First-principles data

With PBE+U, we obtain for cubic Ag<sub>4</sub>CrF<sub>7</sub> (F-43m) a formation enthalpy of -1.8 eV atom⁻¹.
With GGA-PBE, we obtain for tetragonal Ba<sub>2</sub>ZrTiO<sub>6</sub> (P4/mmm) (-1.5% equibiaxial strain in (001)) a CBM effective mass of 0.65 m₀.